{"compound": "La3Rh3Ga8", "space_group": "Immm", "method": "r2SCAN", "ωp [eV]": 2.75, "Fermi velocity vF (rms) [×10⁵ m/s]": 3.00, "ρ·λ [×10⁻¹⁶ Ω m²]": 21.9, "ħω_p,min [eV]": 2.11, "maximum plasma frequency [eV]": 3.16, "ρλ product along the best axis [×10⁻¹⁶ Ω m²]": 17.9}
{"compound": "Eu₂GeB₂O₈", "space_group": "Pbcn, No. 60", "method": "r2SCAN", "K/μ": 1.84, "longitudinal sound velocity [km s⁻¹]": 6.11, "transverse elastic wave velocity vt [km s⁻¹]": 3.43, "average acoustic velocity [km s⁻¹]": 3.81, "Debye characteristic temperature [K]": 512, "minimum lattice thermal conductivity κ_min [W m-1 K-1]": 1.5}
{"compound": "Mo₂WTe₄Se₂", "space_group": "P3m1, No. 156", "method": "r²SCAN+rVV10", "m* of holes parallel to the (001) plane [m₀]": 0.87}
{"compound": "TiV2Pt", "space_group": "Ama2", "method": "r2SCAN", "3d orbital population per Ti atom (occupied states)": 3.0, "centroid of the occupied Ti 3d PDOS (EF = 0) [eV]": -1.90, "3d orbital population per V atom (occupied states)": 3.9, "centroid of the occupied V 3d PDOS (EF = 0) [eV]": -1.68, "5d orbital population per Pt atom (occupied states)": 8.8, "centroid of the occupied Pt 5d PDOS (EF = 0) [eV]": -4.68}
{"compound": "K₄O₁₂Br", "space_group": "Im-3, No. 204", "method": "r2SCAN", "DOS effective mass md* of the conduction band [m₀]": 2.1, "effective density of states for electrons at T = 300 K [cm^-3]": 7.9e+19, "energy of the next same-spin conduction band above the lowest conduction band [eV]": 0.10, "energy separation to the opposite-spin conduction band minimum [eV]": 0.09, "mh [m₀]": 5.9, "mh* (DOS) [m₀]": 4.9}
{"compound": "ErTl₂Br₅", "space_group": "C2/c, No. 15", "method": "r²SCAN+rVV10 shifted to the HSE06 gap", "refractive index (589 nm, nearly ⊥ bc plane)": 2.11, "n(589 nm) at 5° from c": 2.14, "refractive index along the b axis at 589 nm": 2.15}
{"compound": "InNb3(PO4)6", "space_group": "R3", "method": "r2SCAN", "∂Eg/∂p [meV/GPa]": 43.0, "calculated ∂Eg/∂(ln V) [eV]": -2.46, "calculated volume deformation potential of the minimum direct band gap [eV]": -2.60, "bulk modulus [GPa]": 57.4}
{"compound": "C14H17NO2", "space_group": "P21", "method": "r²SCAN+rVV10", "E_f [eV atom⁻¹]": -0.18}